When a threefold-coordinated Ga atom with one dangling bond and three N neighbours, near the interface between SiO<sub>2</sub> and the polar faces of Al<sub>0.25</sub>Ga<sub>0.75</sub>N (0.6 Å into the Al0.25Ga0.75N from interface 1, the metal face, (0001), of Al0.25Ga0.75N against SiO2, total charge 0, reaction: among the atoms of Ga-Cl + H2O, a step that breaks Al-Cl and forms Al-O) is calculated with r2SCAN (remark: one path at one site in one model; may include a change elsewhere in the stack; the reactants have a lower arrangement; not checked against measurements), the reaction energy (final less initial state) is -1.49 eV.
We ran r2SCAN on Ti_Sc at the CSL interface between Al<sub>3</sub>Sc(111) and wurtzite AlN(000-1) with N termination of the AlN (substituting on the most compressed Sc site, one solute atom per 1.16 nm², matched at 4:13 surface cells, rotated by 13.9°, AlN strained by 3.2% and 3.2%) (remark: not checked against measurements; an idealized interface, with no sites tried inside the AlN) and found that its segregation energy from a substitutional site in bulk Al3Sc (negative if bound) is 0.06 eV.
When an O atom (bonded to 5 Zn at 1.94 to 2.26 Å) in amorphous gallium zinc oxide with an atomic Ga:Zn ratio of 1:5 (defect-free, quenched sample 7) is calculated with r2SCAN with semicore states (remark: such values missed their lab check; a learned potential made the glass), the quadrupole coupling C_Q of ¹⁷O is 2.42 MHz.
When the (H<sub>i</sub> + O<sub>N</sub>) complex in wurtzite gallium nitride (net spin 1 μB at charge +1 and 0 μB at charge 0, in a metastable form at charge 0) is calculated with DD-r2SCAN (remark: one charge is never the lowest (negative U); the pair isn't bound at some charges; such values missed their lab check), the relaxation energy (charge +1, from the geometry of charge 0) is 1.02 eV, the Huang Rhys factor (charge +1, from the geometry of charge 0) is 23, the effective phonon energy (charge +1, along the +1/0 configuration coordinate) is 40 meV, the relaxation energy (charge 0, from the geometry of charge +1) is 0.64 eV, the Huang Rhys factor (charge 0, from the geometry of charge +1) is 17 and the effective phonon energy (charge 0, along the +1/0 configuration coordinate) is 32 meV.
We ran DD-r2SCAN on a defect pair of vanadium on the Si site and F on the C site in 4H-silicon carbide (in its lowest form at each charge) (remark: not checked against measurements) and found that its relaxation volume (charge -1, Fermi level at the valence band top) is 10.1 Å³, its relaxation volume (charge -1, Fermi level at the conduction band bottom) is 9.6 Å³, its slope of the formation energy with tensile biaxial strain in the (001) plane (charge -1, Fermi level at the valence band top) is 0 meV/%, its slope of the formation energy with tensile strain under uniaxial stress along [100] (charge -1, Fermi level at the valence band top, minimum over orientations) is -39 meV/% and its slope of the formation energy with tensile strain under uniaxial stress along [100] (charge -1, Fermi level at the valence band top, maximum over orientations) is 19 meV/%.
When Y/V co-substituted Pca2₁ HfO<sub>2</sub> (Y on 9.38% of cation sites, V on 9.38% of cation sites) (stress-free, one quasi-random Hf26Y3V3O64 cell) is calculated with r2SCAN+rVV10 (remark: not checked against measurements; the cell is held, and may deform if free), the mean optical permittivity is 4.96.
We ran DD-r2SCAN on Mg<sub>Al</sub> in rhombohedral lanthanum aluminate (R-3c, No. 167) (net spin 2 μB at charge +1 and 1 μB at charge 0) (remark: from an extrapolated curve; such barriers missed their lab check, and real ones can be far lower) and found that its classical capture barrier from the configuration-coordinate curves (hole capture at charge 0) is 0.02 eV and its Marcus capture barrier (hole capture at charge 0) is 0.06 eV.
We ran r2SCAN ΔSCF on r2SCAN+rVV10 geometries on a Si atom (in Br3Si; bonded to 3 Br, and to O of the surface) of reacted SiBr4 (split into Br3Si (on Hf and O) and Br (on Hf)) on clean m-HfO<sub>2</sub>(-111) (coverage 0.76 per nm²) (remark: not checked against measurements; other products may be lower) and found that its core-level Si 2p3/2 binding-energy shift (relative to Si bonded to 4 Br in gaseous SiBr4) is -0.95 eV, its initial-state part of the Si 2p3/2 shift (relative to Si bonded to 4 Br in gaseous SiBr4) is -0.10 eV and its final-state (screening) part of the Si 2p3/2 shift (relative to Si bonded to 4 Br in gaseous SiBr4) is -0.85 eV.
When an O atom (bonded to 2 In and 1 Zn; 3.43 Å from the defect) at an O vacancy holding two H (charge 0; as two H on metals; the missing O was bonded to 1 In, 1 Ga and 2 Zn; nearest metals Ga at 1.6 Å, Zn at 1.9 Å, In at 2.5 Å, Zn at 2.7 Å and Zn at 3.4 Å) in amorphous indium gallium zinc oxide with an atomic ratio of In:Ga:Zn = 4:2:3 is calculated with r2SCAN (remark: not checked against measurements; a learned potential made the glass; with the core hole its sign may differ), the initial-state O 1s binding-energy shift (relative to its element's mean in the defect-free film) is -0.48 eV and the initial-state O 1s binding-energy shift (relative to the same atom without the defect) is -0.19 eV.
We ran r2SCAN+rVV10//rev-vdW-DF2 on the reaction SiHCl3* → SiCl3* + H* on Si-terminated TaSi2(10-12) precovered with 7.9 CH3 per nm² (1.53 nm² cell) (remark: the same calculation in rev-vdW-DF2 missed its lab check on clean surfaces' barriers; the surface itself rearranges; the layer has a lower arrangement that the search missed; the barrier may be too low, as DFT didn't follow the whole path) and found that its activation barrier from the adsorbed reactant is 1.20 eV.
When H<sub>i</sub> in c-boron nitride (net spin 1 μB at charge 0 and 0 μB at charge -1, in a metastable form at charge 0) is calculated with r2SCAN (remark: from an extrapolated curve; such barriers missed their lab check, and real ones can be far lower), the classical capture barrier from the configuration-coordinate curves (hole capture at charge -1) is 0.78 eV.
When an ordered monolayer of the phosphonic acid C11H25O3P (R-PO(OH)2 → RPO3H* + ½ H2, R = undecyl) on bare (110) surface of NiAl (4.33 molecules per nm², 1 per cell) is calculated with BEEF-vdW on rev-vdW-DF2 geometries (remark: not checked against measurements), the reaction energy per molecule (from the uncoated surface and the gas, negative if favourable) is -2.83 eV and the work function of the uncoated surface is 4.93 eV.
We ran PBE0-D3(BJ)//ωB97X-D3(BJ) on the gas-phase dissociative ionization e⁻ + Hf(NMe2)3(OSiH3) → Hf(NMe2)2(OSiH3)⁺ + NMe2 + 2 e⁻ (remark: not checked against measurements) and found that its thermochemical threshold energy at 0 K is 9.60 eV.
When the reaction Sc(Me-amd)Cp2* → ScCp2* + Me-amd* on Al/Sc-terminated Al3Sc(111) precovered with 2.0 Me-amd per nm² (2.03 nm² cell, Me-amd: N,N'-dimethylacetamidinate) is calculated with r2SCAN+rVV10//rev-vdW-DF2 (remark: the same calculation in rev-vdW-DF2 missed its lab check on clean surfaces' barriers), the activation barrier from the adsorbed reactant is 2.73 eV and the energy of the transition state relative to the gas-phase reactant is 1.82 eV.
We ran r2SCAN on an O atom (bonded to 1 Ga and 3 Zn; 2.77 Å from the defect) at interstitial H (charge -1; as H on metal; nearest metals In at 1.8 Å, Ga at 1.9 Å, Zn at 2.5 Å, Zn at 3.2 Å and In at 3.3 Å) in amorphous indium gallium zinc oxide with an atomic ratio of In:Ga:Zn = 2:1:3 (remark: such values missed their lab check; a learned potential made the glass; usually not the lowest form at this charge; includes a lasting rearrangement of the glass) and found that its quadrupole coupling C_Q of ¹⁷O is 2.73 MHz and its field-gradient asymmetry η is 0.23.
When Al(CH3)2ClI adsorbed on Al/Cu-terminated η2-CuAl(001) (axes b < c < a) is calculated with rev-vdW-DF2 (remark: this method missed its lab check), the formation energy (against Al(s), CH4(g), HCl(g), HI(g) and H2(g)) is -3.01 eV.
We ran DD-PBE0 on HSE06 geometries on Hf on Si's site next to interstitial O in alpha-quartz SiO2 (P3221) (charge +2, spin 1, about C1 symmetry, nucleus: O with 2 Si at 1.57 to 1.64 Å, 3.14 Å from the atom with the most spin) and found that its isotropic ¹⁷O hyperfine coupling a is -2.20 MHz, its axial ¹⁷O hyperfine coupling b (A∥ = a + 2b) is -0.88 MHz, its quadrupole coupling eQVzz/h of ¹⁷O is -5.43 MHz and its net spin on the atom (in its Voronoi cell) is 0.006 electrons.
When P21/c ZrO<sub>2</sub> co-doped with 6.25% La on the cation sublattice and 3.12% F on the anion sublattice (stress-free, one quasi-random Zr30La2O62F2 cell) is calculated with HSE06 on r2SCAN+rVV10 geometries (remark: not checked against measurements), the highest filled level relative to the polar Pca21 phase's (aligned at the anions) is -0.02 eV and the lowest empty level relative to the polar Pca21 phase's (aligned at the anions) is -0.22 eV.
When the reaction SiH3Cl* → SiH3* + Cl* on Si-terminated PtSi(011) (axes b < a < c) precovered with 3.8 CH2CHCH2 per nm² (1.58 nm² cell) is calculated with r2SCAN+rVV10//rev-vdW-DF2 (remark: not checked against measurements), the reaction energy (each species adsorbed separately) is -0.72 eV.
When the product complex of the gas-phase ligand exchange Ir(CH2CHCHCH2)Cp + Al(CH3)3 → Ir(CH2CHCHCH2)(CH3) + Al(CH3)2Cp (singlet) is calculated with r2SCAN-D4//ωB97X-D3(BJ) (remark: not checked against measurements), the enthalpy at 298 K relative to the separated reactants is 1.2 kJ/mol.
We ran r2SCAN+rVV10 on one H2 molecule in vitreous Na<sub>2</sub>Si<sub>2</sub>O<sub>5</sub> (at one cell's bottleneck, in a ring of 2 Na, 4 Si and 6 O atoms, centred 2.25 Å from the nearest atom of the undisturbed glass, closest contact H to O 2.10 Å) (remark: not checked against measurements; a learned potential made the glass; one of the path's saddles is unconfirmed, so the barrier may be too low) and found that its barrier to permeation (highest point of the easiest path through the glass, relative to the free gas) is 0.42 eV, its barrier to diffusion (highest point of the easiest path through the glass, relative to the lowest site) is 0.60 eV and its zero-point correction to the barrier to permeation is 0.14 eV.
When an ordered alloy with Ag on 1 of 16 W sites in tungsten (Im-3m, No. 229) (neutral W15Ag cell of symmetry Pm-3m, in tension along [100], other stresses relaxed) is calculated with r2SCAN, the true tensile stress (at 15% tensile strain) is 24.0 GPa, the true tensile stress (at 16.3% tensile strain) is 24.1 GPa, the true tensile stress (at 17.5% tensile strain) is 24.1 GPa, the true tensile stress (at 18.1% tensile strain) is 23.4 GPa, the true tensile stress (at 18.8% tensile strain) is 22.5 GPa and the true tensile stress (at 20% tensile strain) is 19.6 GPa.
When the reaction Ga-O + NH3 → Ga-NH2 + H-O of one molecule with one Ga-O bond in amorphous Ga2O3 (at one 1.84 Å bond picked as typical, with the attacked Ga bonded to 4 O, and the leaving O to 3 Ga at angles of 114° and 114° to the bond, in the product) is calculated with r2SCAN+rVV10 (remark: a learned potential made the glass; other bonds change too; the attacked bond doesn't fully break), the Bader charge of the attacked Ga is 1.96 e, the Bader charge of the leaving O is -1.29 e, the Bader charge of the molecule's N is -1.34 e and the Bader charge of the transferred H is 0.62 e.
When the reaction AlH(CH3)2* → Al(CH3)2* + H* on Al-terminated θ-CuAl2(001) precovered with 2.2 dmap per nm² (1.83 nm² cell, dmap: 1-dimethylamino-2-propoxide) is calculated with RPBE//rev-vdW-DF2 (remark: the layer rearranges into a higher form than its reference, and a lower one may exist; the surface itself rearranges; the top lies below the separated reactants or products), the activation barrier from the adsorbed reactant is 0.48 eV.
We ran HSE06 ΔSCF on r2SCAN+rVV10 geometries on a surface Ti atom (bonded to 5 O, and to F of the adsorbate; 0.7 Å below the adsorbate-free surface's top heavy atom; one of 2 alike) beside intact adsorbed SiF4 on clean (101)-oriented anatase-type TiO<sub>2</sub> surface (coverage 0.86 per nm²) (remark: its lab check passed, but had no case like this; at best metastable, as a reacted form is lower; less sure for a transition metal in a compound) and found that its core-level Ti 2p3/2 binding-energy shift (relative to the substrate's own line) is 0.02 eV.
When a Zn atom (neighbours O at 1.96, 1.96 and 2.03 Å; H at 1.62 Å; nearest metal In at 2.80 Å; 1.62 Å from the defect) at an O vacancy holding one H (charge -1; as H on metal; the missing O was bonded to 2 In and 2 Zn; nearest metals In at 1.9 Å, Zn at 2.1 Å, Zn at 2.1 Å, In at 2.2 Å and Zn at 3.5 Å) in amorphous In-Zn oxide (In:Zn = 1:2) is calculated with LAK ΔSCF on r2SCAN geometries (remark: not checked against measurements; a learned potential made the glass; it may ionize in a larger cell; metals trap two of the electrons, and in HSE06 such forms are almost never as stable as charge +1; without the cell's charged background, about 0.2 eV higher per unit of positive charge), the core-level Zn 2p binding-energy shift (relative to its element's mean in the defect-free film) is -0.03 eV.
When the reaction O-H* + SiH2(NEt2)2 → O-SiH2(NEt2)* + HNEt2 (first ligand exchange) on chlorinated α-Al<sub>2</sub>O<sub>3</sub>(0001) with 5.1 terminal Cl/nm² and 5.1 bridging OH/nm² (1.37 nm² cell) is calculated with r2SCAN+rVV10, the length of the new Si-O bond in the product is 1.73 Å.
We ran rev-vdW-DF2//r2SCAN+rVV10 on the reaction Ga* + F* + SiBr4(g) → GaBr* + SiFBr3(g) at a top Ga atom (originally bonded to 6 F) on GaF<sub>3</sub>(01-12) (6-fold coordinated site) (2.01 nm² cell) (remark: not checked against measurements) and found that its reaction energy of the ligand's uptake is -0.84 eV.
When gaseous HiPr-amd (name: N,N'-diisopropylacetamidine) is calculated with G0W0@ωB97X-D3(BJ)//ωB97X-D3(BJ), the binding energy of occupied level 7 (counted from the highest, with levels of like energy grouped) is 12.9 eV, the binding energy of occupied level 8 (counted from the highest, with levels of like energy grouped) is 13.4 eV, the binding energy of occupied level 9 (counted from the highest, with levels of like energy grouped) is 13.8 eV, the binding energy of occupied level 10 (counted from the highest, with levels of like energy grouped) is 14.3 eV, the binding energy of occupied level 11 (counted from the highest, with levels of like energy grouped) is 14.8 eV and the binding energy of occupied level 12 (counted from the highest, with levels of like energy grouped) is 15.1 eV.
When the etch step (*Ge)2(*GeH)GeBr + HCl(g) → (*Ge)2GeBrCl + *GeH2 (HCl breaking the Ge-Ge dimer bond) on dimerized Ge(100)-(2×1) with one terminal Ge-H bond per dimer atom (1.28 nm² cell) is calculated with r2SCAN+rVV10, the zero-point correction to the activation barrier (from the adsorbed state) is -0.08 eV, the zero-point correction to the transition-state energy (relative to the separated reactants) is -0.05 eV, the zero-point correction to the adsorption energy before reaction is 0.03 eV and the zero-point correction to the reaction energy (from the separated reactants to the product) is 0.04 eV.
When vacancy-mediated migration of Pd in tetragonal tungsten disilicide (I4/mmm, No. 139) (on W's site, paired with a vacancy of W, rich limits set by the pure elements or spontaneous vacancies, ignoring other compounds) is calculated with PBEsol on r2SCAN geometries (remark: the same calculation in r2SCAN missed its lab check; may not be converged with the cell's size; an upper bound; diffusion in real samples may be far faster), the activation energy of diffusion with equilibrium vacancies (W-rich) is 9.55 eV and the activation energy of diffusion with equilibrium vacancies (Si-rich) is 8.21 eV.
When interstitial Sn in H-free amorphous SiOC at 9% C (charge +1, mean over cells' lowest sites) is calculated with r2SCAN (remark: this method missed its lab check; the glass is a bond-switching model), the distance from Sn to its nearest atom is 2.23 Å.